PdPtTa4S4Se8, sheet by PBE => energy of mixing from PdTa2S2Se4 and PtTa2S2Se4 as such sheets -0.450 meV/atom